graphite (C) (P63/mmc) by r²SCAN+rVV10, with independent particles => optical constant k of the film at 193 nm 0.83, optical constant n of the film at a wavelength of 193 nm 1.05
Cu2 S2 Se2 Si1 Zn1 (C2), bands: hse06, direction: fastest, kelvin: 300, field: 100, length: 50 by ensemble Monte Carlo (on r²SCAN's valleys corrected by HSE06) => average electron transit velocity for the first 50 nm traveled in a 100 kV/cm field 2.49 10⁷ cm/s, μ_e along the field (Monte Carlo) 750 cm2/V·s
Mn3Pd5 (Cmmm) by r²SCAN+DMFT at 600 K with a fixed double counting, paramagnetic, from the conductivity under 0.5 eV => plasma energy from the DMFT conductivity integrated up to 0.5 eV 4.19 eV
Hf3 Mg1 O1 (Cmcm) by DFT (r2SCAN) => heat of formation -1.02 eV per atom
Cd2Ge2As3P (C2) by DFT (r2SCAN) => ε_elec from r2SCAN 13.23
BaGa2Se4 (Cccm), (023) surface by r²SCAN+rVV10 (remark: may be polar) => surface energy γ 0.53 J/m^2
B2 Fe1 Mn1 (Amm2) by DFT (r2SCAN) => volume per atom 8.3 Å³/atom
Cd1 I6 Pb2 (P-31m) by HSE06+D3 => calculated VBM–CBM gap 2.91 eV
Ca2 Nb1 O4 (Pbam), (101)-oriented surface by DFT (r2SCAN) => surface energy γ 0.96 J/m^2
Cl5 N2 Sr4 (Immm) by r²SCAN, with a whole hole => σ_abs at the first N K-edge XAS peak (FCH) 0.289 Mb, energy of the first absorption maximum at the nitrogen K edge in the full-core-hole (FCH) approximation 396.75 eV, N K-edge energy at the first inflection point (full core hole) 396.3 eV, N K-edge XAS energy at maximum intensity, E_max (FCH) 401.1 eV
Fe1 Ga2 Mn1 (I4/mmm) by DFT (r2SCAN) => maximum magnetic moment on an individual atom 3.43 Bohr magnetons, μ_0M 0.00 T, absolute value of the spin polarization at E_F 0.00 %, FM stabilisation energy against the most favourable competing order -38 meV per magnetic atom
Hg1 Mg1 Se4 Zn2 (I-42m) by r²SCAN+rVV10 => largest eigenvalue of κ_lat (r2SCAN, phonon BTE, T = 300 K) 2.58 W m⁻¹ K⁻¹
Dy2Mn12P7 (P-6) by DFT (r2SCAN) => volume per atom 14.1 Å³/atom
Sr3CaO4 (Cmmm) by DFT (r2SCAN) => magnetization M 0.00 μ_B/atom
Zn2Al2S5 (P21), temperature: 300, bands: hse06, carriers: electrons, doping: 19 by phonons at Γ and the response to a field (r²SCAN) => ε_s (AMSET input) 7.6, effective polar phonon frequency in energy units 43 meV
Ba2 F6 O1 Ti1 (Cc) by r²SCAN+U+rVV10, without spin-orbit coupling, over all directions => electron effective mass 4.02 mₑ
Cs3BS3 (P21/c) by DFT (r2SCAN) => magnetization M 0.00 μ_B/atom
Bi1 Li1 O3 (Pccn) by r²SCANh, of the electrons alone, at long wavelengths => n_max − n_min 0.079, refr. index 2.243
braunite (Mn7SiO12) by r²SCAN+U => heat of formation -2.23 eV per atom; vs lab value: formation enthalpy = -2.2076 eV/atom (braunite, 298.15 K)
Bi4 In4 K3 (I4/mmm) by r²SCAN+rVV10 => magnetization M 0.00 μ_B/atom
YIn3N4 (Cm), (010) surface by DFT (r2SCAN) => surface energy γ 1.36 J/m^2
AuSi (Cmcm) by DFT (r2SCAN) => ρ 8.49 g/cm^3, formation energy ΔE_cp relative to the most competing phases 3 meV atom⁻¹, atomization energy per atom 4.04 eV per atom, total density of states (TDOS) at E_F 0.04 per eV per atom
F6 K3 Tb1 (P21/c) by hybrid DFT (HSE06) (remark: with a line 71% as strong at 206 cm⁻¹) => wavenumber of the most intense Raman band calculated with HSE06 461 cm^-1
Ti3Co4Cu (R-3m) by DFT (r2SCAN) => shear modulus 78 GPa, tensile modulus 203 GPa
Tm5Zn2Te2 (Cmce) by r²SCAN+rVV10 => ρ 9.07 g/cm^3, formation energy ΔE_cp relative to the most competing phases 2 meV atom⁻¹, total density of states (TDOS) at E_F 0.63 per eV per atom
NaCl-type DySb by DFT (r2SCAN) => width of the photon-energy interval showing hyperbolic behaviour 0.00 eV, CIELAB chroma C*_ab 1, perceptual lightness L* 68, CIELAB a* 0.00, CIELAB b* 1, plasma energy (minimum over polarisation directions) 2.35 eV
antiperovskite Sr3GeO (Pnma) by hybrid DFT (HSE06) => calculated VBM–CBM gap 0.78 eV
Mg2 O4 Zr1 (C2/m) by DD-RSH-CAM with spin-orbit coupling => calculated VBM–CBM gap 7.46 eV
Cd1 Se4 Zn3 (P-43m) by HSEsol => volume per atom 23.6 Å³/atom
Ge1 La4 P2 (Cmcm) by r²SCAN+rVV10 => calculated VBM–CBM gap 0.00 eV
LaPd3H6 (R3), (20-25) surface by r²SCAN+rVV10 => surface energy γ 0.90 J/m^2
P2 Sr1 (P21/c) by DFT (r2SCAN) => ρ 3.38 g/cm^3, formation energy ΔE_cp relative to the most competing phases -1 meV atom⁻¹, atomization energy per atom 3.81 eV per atom